First-principles data

| Compound | System | Method | Remark | Isotropic hyperfine constant a(²⁹Si) [MHz] | ²⁹Si dipolar hyperfine coupling T (A∥ = a_iso + 2T) [MHz] |
|---|---|---|---|---|---|
| zinc-blende SiC | substitutional Mo impurity at the Si site, 3C polytype, charge 0, spin 1, about Td symmetry, nucleus: Si with 4 C at 1.88 to 1.89 Å, 6.17 Å from the atom with the most spin, mean of 12 alike | DD-PBE0 on HSE06 geometries | the isotropic part lacks core polarization | -1.02 | -0.07 |